Simulation summary

formula & symmetry & case & theory & remark & result \\
\hline
V_O–N complex near the a-HfO$_{2}$/a-SiO$_{2}$ interface, model 2 & - & 1.0 Å from interface 1 on the amorphous HfO$_{2}$ side & r²SCAN & one site in one model; a metastable level in HSE06; the same calculation in HSE06 missed its lab check & thermodynamic charge-state transition energy (+2/+1) measured from the valence band top of amorphous HfO$_{2}$ 1.66 eV; thermodynamic charge-state transition energy (+1/0) measured from the valence band top of amorphous HfO$_{2}$ 0.52 eV \\
decomposition of HCHO* to CH$_{2}$* + O* on the (0001) surface of ruthenium precovered with ethylbenzene at 1.3 molecules per square nanometer & - & 1.59 nm² cell, PhEt: ethylbenzene & rev-vdW-DF2 & - & C–O distance in the transition state, breaking bond 1.94 angstrom; rigid-slab imaginary frequency at the first-order saddle point, given as a positive number 490 cm-1; Bader charge on the adsorbate in the transition state (net) -0.90 e; ΔE$_{ZPE}$‡ for the forward reaction 0.00 eV \\
amorphous In-Ga oxide (In:Ga = 1:1) & - & O atom (bonded to 2 In and 1 Ga; 3.20 Å from the defect) at an O vacancy holding one H (charge +1; as H on metal; the missing O was bonded to 1 In and 2 Ga; nearest metals Ga at 1.9 Å, Ga at 1.9 Å, In at 2.4 Å, In at 3.4 Å and Ga at 3.5 Å) & r²SCAN & such values missed their lab check; a learned potential made the glass & ¹⁷O NMR quadrupolar coupling parameter C_Q 5.98 MHz; asymmetry η$_{Q}$ of the quadrupole coupling tensor 0.39 \\
indium monophosphide (InP) & F$\bar{4}$3m & indium on the phosphorus sublattice at the P-core 30° Shockley partial dislocation, Burgers vector 1/6⟨112⟩, line along ⟨110⟩, glide plane (111), core structure: glide set, with its core atoms paired along the line, one defect per 16.7 Å of line & HSE06 on r2SCAN geometries & the same calculation in r2SCAN missed its lab check in Si & defect–dislocation binding energy at E$_{F}$ = E$_{V}$ + 0.55 eV, positive for attraction 1.38 eV; defect–dislocation binding energy at E$_{F}$ = E$_{V}$ + 1.29 eV, positive for attraction 1.49 eV \\